Computed values

compound; system; theory; remark; result
gaseous Ru(EtCp)(OH); -; ωB97X-D3(BJ); -; permanent dipole moment 1.95 D
gaseous MoO(N(CH3)2)F3; -; ωB97X-D3(BJ); -; permanent dipole moment 6.05 D
gaseous Pt(SiH3)2(CH3)2(CO); -; ωB97X-D3(BJ); a species has a lower, rearranged form; permanent dipole moment 0.79 D
gaseous LaCp3(PMe3); -; PBE0-D3(BJ); -; "total dipole moment 4.24 D; highest occupied molecular orbital (HOMO) energy -5.65 eV; theoretical E_gap (HOMO-LUMO) 5.17 eV; vibrational zero-point energy 957.4 kJ mol⁻¹; standard absolute molar entropy, 298 K 646 J/(mol K); harmonic ν̃ of the most intense IR band 772 cm-1"
gaseous SnMe3Ph; name: trimethyl(phenyl)tin; ωB97M-V without VV10//ωB97X-D3(BJ); -; total dipole moment 0.23 D
isolated neutral F–Co atom pair; positive sign corresponds to δ+ on Co, lowest electronic state obtained; scalar-relativistic r²SCAN; -; dipole moment μ at an interatomic distance of 1.5 Å 2.75 D
gaseous InMe2(SiMe3); -; PBE0-D3(BJ); -; "total dipole moment 0.73 D; highest occupied molecular orbital (HOMO) energy -6.22 eV; theoretical E_gap (HOMO-LUMO) 4.89 eV; vibrational zero-point energy 475.3 kJ mol⁻¹; standard absolute molar entropy, 298 K 519 J/(mol K); harmonic ν̃ of the most intense IR band 862 cm-1"
gaseous Ti(C5H4SiMe3)(C7H7) (C5H4SiMe3 has SMILES C[Si](C)(C)c1cc[cH-]c1, C7H7 has SMILES C1=CC=C[CH-]C=C1); from the crystal with space group P21/c, 4 formula units per primitive cell, hypothetical packing copied from the Zr analogue; rev-vdW-DF2; -; "total dipole moment 1.61 D; lowest harmonic vibrational frequency 22 cm-1; average titanium–carbon bond length 2.260 Å"
gaseous Rh(acac)2Cl; acac: acetylacetonate; ωB97X-D3(BJ); -; permanent dipole moment 1.88 D
isolated neutral Ar–Pt atom pair; positive sign corresponds to δ+ on Pt, lowest electronic state obtained; scalar-relativistic r²SCAN; -; "dipole moment μ at an interatomic distance of 0.3 Å 4.35 D; dipole moment μ at an interatomic distance of 0.35 Å 4.14 D; dipole moment μ at an interatomic distance of 0.4 Å 3.94 D; dipole moment μ at an interatomic distance of 0.45 Å 3.28 D; dipole moment μ at an interatomic distance of 0.5 Å 2.19 D; dipole moment μ at an interatomic distance of 0.6 Å 1.19 D"
isolated neutral Na–Sc atom pair; positive sign corresponds to δ+ on Sc, lowest electronic state obtained; scalar-relativistic r²SCAN; -; "dipole moment μ at an interatomic distance of 1.5 Å -0.08 D; dipole moment μ at an interatomic distance of 1.6 Å -0.32 D; dipole moment μ at an interatomic distance of 1.8 Å -0.86 D; dipole moment μ at an interatomic distance of 2 Å -1.34 D; dipole moment μ at an interatomic distance of 2.2 Å -1.72 D; dipole moment μ at an interatomic distance of 2.4 Å -2.03 D"
gaseous PbI2; name: lead diiodide; ωB97M-V without VV10//ωB97X-D3(BJ); -; total dipole moment 3.60 D
gaseous [Mo(OMe)4]2; -; PBE0-D3(BJ); a ground state's spin is unsure; "total dipole moment 0.02 D; highest occupied molecular orbital (HOMO) energy -4.99 eV; theoretical E_gap (HOMO-LUMO) 3.79 eV; vibrational zero-point energy 882.5 kJ mol⁻¹; standard absolute molar entropy, 298 K 792 J/(mol K); harmonic ν̃ of the most intense IR band 1089 cm-1"
gaseous TiClBr2; name: dibromochlorotitanium; ωB97M-V without VV10//ωB97X-D3(BJ); -; total dipole moment 0.03 D
gaseous GeCl2(OH); name: dichloro(hydroxo)germanium; ωB97M-V without VV10//ωB97X-D3(BJ); -; total dipole moment 1.97 D
gaseous GaH3; name: gallium trihydride; ωB97M-V without VV10//ωB97X-D3(BJ); -; total dipole moment 0.01 D